We ran r2SCAN on a neutral V_{Ru} center (site 1 of 2) in Ru2Ni3CuAl6 (P4mm) (48 atoms/cell) and found that its density of states within about 0.4 eV of the Fermi energy is 0.371 states/eV per atom.

We ran WC on Cu4Sn (P4/nbm) and found that its density of states within about 0.4 eV of the Fermi energy is 0.309 states/eV per atom.

When an In_{Zn} center in RuZn6 (Fm-3m) (site fraction 1/24) is calculated with HSEsol, the density of states within about 0.4 eV of the Fermi energy is 0.299 states/eV per atom.

We ran r2SCAN on a Li_{Pt} center in L1₂-ordered Pt3Ag (x_Li = 4.17%) and found that its density of states within about 0.4 eV of the Fermi energy is 0.800 states/eV per atom.

We ran PBEsol on a neutral V_{Cu} center in CuGe2P3 (Imm2) (30 atoms/cell) and found that its density of states within about 0.4 eV of the Fermi energy is 0.137 states/eV per atom.

We ran optB88-vdW on a Bi_{Ni} center in B20 NiSi (site fraction 1/16) (remark: doubtful: the average over energy may be far from the value at the Fermi level itself, and can even change the other way) and found that its density of states within about 0.4 eV of the Fermi energy is 0.392 states/eV per atom.

We ran LDA on a neutral V_{Pd} center in Y2Pd2Ga3 (C2/m) (28 atoms/cell) and found that its density of states within about 0.4 eV of the Fermi energy is 0.606 states/eV per atom.

When substitutional vanadium on the W site in Ta2W2Mo (R-3m) (site fraction 1/14) is calculated with HSE06, the density of states within about 0.4 eV of the Fermi energy is 0.535 states/eV per atom.

We ran HSE06 on a Mn_{V} center in Ti4VGe3 (C2/c) (site fraction 1/4) and found that its density of states within about 0.4 eV of the Fermi energy is 0.453 states/eV per atom.

When Ba3Sr3Mg3Zn2HgN3 (Pmmm) is calculated with HSE06, the density of states within about 0.4 eV of the Fermi energy is 0.566 states/eV per atom and the frequency of the highest optical mode at Γ in the computed cell is 557.3 cm-1.

We ran LDA on IrSn2Pb2 (Pnc2) and found that its density of states within about 0.4 eV of the Fermi energy is 0.447 states/eV per atom.

When IrCo3Ni (Cm) is calculated with r2SCAN, the density of states within about 0.4 eV of the Fermi energy is 0.950 states/eV per atom, the spin polarization near the Fermi level is -57.76 %, the shear modulus (VRH average) is 118.9 GPa, the E_VRH is 305.3 GPa, the largest local magnetic moment (spin contribution) is 2.040 μB and the polycrystalline Poisson's ratio ν (Hill average) is 0.283.

We ran PBEsol on a neutral V_{Ca} center in CaCoGa4 (P21/m) (24 atoms/cell) and found that its density of states within about 0.4 eV of the Fermi energy is 0.574 states/eV per atom.

When a Cd_{Pd} center (6-fold site) in BaPd5 (P6/mmm) (site fraction 1/30) is calculated with PBEsol, the density of states within about 0.4 eV of the Fermi energy is 0.831 states/eV per atom.

We ran r2SCAN on SnSi4C (Imm2) and found that its density of states within about 0.4 eV of the Fermi energy is 0.125 states/eV per atom.

When a Hf_{Fe} center in Heusler Co2FeSi (site fraction 1/8) is calculated with PBEsol, the density of states within about 0.4 eV of the Fermi energy is 1.033 states/eV per atom, the spin polarization near the Fermi level is -61.97 %, the total magnetization of the cell is 37.78 μB and the largest local magnetic moment (spin contribution) is 2.750 μB.